Pt (110) [Fm-3m]/In₂Ge₂O₇ (110) [C2/m] stack; r2SCAN+rVV10 with HSE06 band edges (remark: this method failed a lab check: a barrier's change between two metals on one substrate); E_c − E_F at the interface: 0.590 eV; E_F − E_v at the interface: 3.29 eV
Pm-3m SrHg(100) on I4/mcm CsN3(100); r2SCAN+rVV10 with HSE06 band edges (remark: this method failed a lab check: a barrier's change between two metals on one substrate); E_c − E_F at the interface: 0.779 eV; E_F − E_v at the interface: 4.62 eV
CrSb (10-11) [P6₃/mmc]/PdS (001) [P4₂/m] stack; r2SCAN+rVV10 with HSE06 band edges (remark: this method failed a lab check: a barrier's change between two metals on one substrate); E_c − E_F at the interface: -0.137 eV; E_F − E_v at the interface: 1.02 eV
CoSi₂ (111) [Fm-3m]/BN (110) [F-43m] stack; r2SCAN+rVV10 with HSE06 band edges (remark: this method failed a lab check: a barrier's change between two metals on one substrate); E_c − E_F at the interface: 2.72 eV; E_F − E_v at the interface: 3.07 eV